Calculated properties

SrB<sub>2</sub>ZrS<sub>3</sub>O<sub>3</sub> in P1, triclinic | r²SCAN+rVV10 | m<sub>e</sub>*: 1.92 m₀